Q: What does r²SCAN+U and PBEsol+U give for monoclinic LuNiO<sub>3</sub>?
A: The static dielectric constant ε<sub>0</sub> is 29.

Task: estimate the r²SCAN and r²SCAN+rVV10 result for RbYbI<sub>3</sub> [Pnma, no. 62].
Answer: static dielectric constant ε<sub>0</sub> 7

Q: What does r²SCAN and r²SCAN+rVV10 give for PbSe<sub>3</sub> [P2<sub>1</sub>/m, no. 11]?
A: The static dielectric constant ε<sub>0</sub> is 31.

Q: What does r²SCAN give for Li<sub>2</sub>(BH<sub>4</sub>)(NH<sub>2</sub>) [R-3, no. 148]?
A: The static dielectric constant ε<sub>0</sub> is 5.